bare α-Al₂O₃ (0001) substrate, Al atom (bonded to O and 2 C, and to 3 O of the surface) of intact adsorbed AlMe2(OiPr), 0.73 nm⁻² coverage by HSE06 ΔSCF on r²SCAN+rVV10 geometries (remark: not checked against measurements; at best metastable, as a reacted form is lower) → ΔBE(Al 2p3/2) vs. Al bonded to O and 2 C in AlMe2(OiPr) gas 0.44 eV